Calculations on a chemically disordered alloy of Ta₁.₅Nb₀.₅O₅ (C2/c) with HSE06 hybrid DFT yield a computed band gap of 4.4 eV.
Calculations on InScSe₃ (Cmc2₁) with r2SCAN+rVV10 yield a layer electron affinity of 5.36 eV, a layer thickness between outermost nuclei of 6.38 Å, a layer spacing in the crystal of 9.60 Å and a shortest contact between layers of 3.82 Å.
With r2SCAN+rVV10 with HSE06 band edges, we obtain for a Cd-site vacancy (V_Cd) in ordered Cd₀.₅Zn₀.₅Te (Cm) (on the 2a site, fractional coordinates 0.24, 0, 0.91) (remark: further charges may be stable) a transition level above valence band (-1/-2) of 0.72 eV and a transition level below conduction band (-1/-2) of 1.11 eV.
Calculations on a (110)-oriented Nb₃LaO₉ surface (C2/m) (2 O (out of NbO₂) termination above Nb (out of NbO₂) and O, from the bulk band edges) with HSE06 hybrid DFT yield an electron affinity of 6.0 eV.